Mg3SiO (space group Pm-3m)
functional: r2SCAN
ΔHf: -1.1 eV/atom

La2Mn3ZnSi4 (space group P-4m2), spins ferromagnetic
functional: PBEsol
ΔHf: -0.5 eV/atom

Zn2CuBa (space group Cmcm, No. 63)
functional: PBEsol
ΔHf: -0.1 eV/atom

NiPtCoSi3 (space group Pmm2, No. 25)
functional: TPSS
remark: doubtful: it includes the strain energy of another functional's geometry
ΔHf: -0.3 eV/atom

AgSc5S8 (space group F-43m, No. 216)
functional: LAK
remark: doubtful: it includes the strain energy of another functional's geometry
ΔHf: -2.0 eV/atom

Al4In2N3As3 (space group Cm, No. 8)
functional: MACE-MPA-0 (machine-learned potential)
remark: doubtful: it relaxed to a cell whose proportions differ from the given one's by over 8%
ΔHf: -0.5 eV/atom

Co2BaSi (space group P63/mmc, No. 194)
functional: PBEsol
ΔHf: -0.2 eV/atom

1T-Gd2CCl2
functional: PET-OMat-S+D3(BJ) (machine-learned potential)
ΔHf: -1.7 eV/atom